Calculated properties

At the r²SCAN level, TiRhPtAl [I-4m2] shows an ε2^inter(3 eV) of 24 and an ε2^inter(5 eV) of 8.6.
According to r2SCAN+rVV10, WMoTeS3 [P3m1] has an ε2^inter(0.5 eV) of 0.01, an ε2^inter(0.75 eV) of 0.11, an ε2^inter(1 eV) of 4.0, an ε2^inter(1.25 eV) of 3.3, an ε2^inter(1.5 eV) of 4.1 and an ε2^inter(2 eV) of 8.2.
According to r²SCAN, CaPdZnGe2 [I-4m2] has an ε2^inter(3 eV) of 17 and an ε2^inter(5 eV) of 7.2.
At the r²SCAN level, IrPtB [P2_1/m] shows an ε2^inter(3 eV) of 10 and an ε2^inter(5 eV) of 10.